First-principles data

bare (101) surface of anatase TiO$_2$, ordered monolayer of the alcohol C12H26O (R-OH → RO* + H*, R = dodecyl, H* on a surface anion), 2-molecule cell, 3.45 molecules/nm² by BEEF-vdW on rev-vdW-DF2 geometries (remark: not checked against measurements; protons moved, so the layer isn't quite the equation's product) => ΔE$_{rxn}$ per molecule (vs uncoated surface + gas, negative if favourable) -1.55 eV
adsorbate-free Au(111) surface, ordered monolayer of the carboxylic acid C5H10O2 (R-COOH → RCOO* + ½ H2, R = butyl), 2-molecule cell, 5.49 molecules/nm² by rev-vdW-DF2 (remark: not checked against measurements; without the herringbone reconstruction) => ΔE$_{rxn}$ per molecule (vs uncoated surface + gas, negative if favourable) -0.04 eV, SAM formation energy per area vs the unfunctionalized surface and gas-phase precursor (favorable when negative) -0.2 eV/nm², bare-surface work function Φ$_0$ 5.48 eV
adsorbate-free Cu(100) surface, ordered monolayer of the sulfonic acid C12H26O3S (R-SO3H → RSO3* + ½ H2, R = dodecyl), 1-molecule cell, 3.94 molecules/nm² by r2SCAN+rVV10 on rev-vdW-DF2 geometries (remark: not checked against measurements) => ΔE$_{rxn}$ per molecule (vs uncoated surface + gas, negative if favourable) -2.61 eV, bare-surface work function Φ$_0$ 4.66 eV
adsorbate-free Mo(110) surface, ordered monolayer of the thiol C10H5F17S (R-SH → RS* + ½ H2, R = 1H,1H,2H,2H-perfluorodecyl), 1-molecule cell, 2.38 molecules/nm² by optB88-vdW on rev-vdW-DF2 geometries (remark: not checked against measurements) => ΔE$_{rxn}$ per molecule (vs uncoated surface + gas, negative if favourable) -3.55 eV
adsorbate-free monoclinic HfO$_2$(-111) surface, ordered monolayer of the amine C10H6F17N (R-NH2 → RNH2*, R = 1H,1H,2H,2H-perfluorodecyl), 1-molecule cell, 2.29 molecules/nm² by r2SCAN+rVV10 on rev-vdW-DF2 geometries (remark: not checked against measurements) => ΔE$_{rxn}$ per molecule (vs uncoated surface + gas, negative if favourable) -2.40 eV
adsorbate-free W(110) surface, ordered monolayer of the thiol C4H10S (R-SH → RS* + ½ H2, R = butyl), 1-molecule cell, 4.72 molecules/nm² by rev-vdW-DF2 (remark: not checked against measurements) => ΔE$_{rxn}$ per molecule (vs uncoated surface + gas, negative if favourable) -2.65 eV, SAM formation energy per area vs the unfunctionalized surface and gas-phase precursor (favorable when negative) -12.5 eV/nm², bare-surface work function Φ$_0$ 5.10 eV
adsorbate-free Cu$_2$O(111), ordered monolayer of the alcohol C10H5F17O (R-OH → RO* + H*, R = 1H,1H,2H,2H-perfluorodecyl, H* on a surface anion), 1-molecule cell, 3.23 molecules/nm² by rev-vdW-DF2 (remark: not checked against measurements; a non-stoichiometric surface may be more stable; protons moved, so the layer isn't quite the equation's product; includes a rearrangement of the surface) => ΔE$_{rxn}$ per molecule (vs uncoated surface + gas, negative if favourable) -1.87 eV, SAM formation energy per area vs the unfunctionalized surface and gas-phase precursor (favorable when negative) -6.0 eV/nm²
adsorbate-free Co(0001) surface, ordered monolayer of the phosphonic acid C11H23O3P (R-PO(OH)2 → RPO3H* + ½ H2, R = undec-10-enyl), 1-molecule cell, 3.81 molecules/nm² by r2SCAN+rVV10 on rev-vdW-DF2 geometries (remark: not checked against measurements) => ΔE$_{rxn}$ per molecule (vs uncoated surface + gas, negative if favourable) -2.70 eV, bare-surface work function Φ$_0$ 5.12 eV
adsorbate-free Ta(110) surface, ordered monolayer of the carboxylic acid C9H18O2 (R-COOH → RCOO* + ½ H2, R = octyl), 1-molecule cell, 4.35 molecules/nm² by BEEF-vdW on rev-vdW-DF2 geometries (remark: not checked against measurements; a carboxylate has bent over, and binds through its carbon too) => ΔE$_{rxn}$ per molecule (vs uncoated surface + gas, negative if favourable) -3.30 eV
adsorbate-free Pt(111) surface, ordered monolayer of the thiol C18H38S (R-SH → RS* + ½ H2, R = octadecyl), 1-molecule cell, 5 molecules/nm² by optB88-vdW on rev-vdW-DF2 geometries (remark: not checked against measurements) => ΔE$_{rxn}$ per molecule (vs uncoated surface + gas, negative if favourable) -3.35 eV
adsorbate-free monoclinic WO$_3$(001) surface, ordered monolayer of the thiol C11H22S (R-SH → RS* + H*, R = undec-10-enyl, H* on a surface anion), 2-molecule cell, 3.69 molecules/nm² by r2SCAN+rVV10 on rev-vdW-DF2 geometries (remark: not checked against measurements; protons moved, so the layer isn't quite the equation's product) => ΔE$_{rxn}$ per molecule (vs uncoated surface + gas, negative if favourable) -1.78 eV
hydroxylated α-Al2O3(0001), with 15.3 bridging OH per nm², ordered monolayer of the aminosilane C15H35NSi (O-H* + R-SiMe2(NMe2) → O-SiMe2R* + HNMe2, R = undecyl), 2.56 molecules per nm², 2 per cell by r2SCAN+rVV10 on rev-vdW-DF2 geometries (remark: not checked against measurements) => ΔE$_{rxn}$ per molecule (vs uncoated surface + gas, negative if favourable) -1.08 eV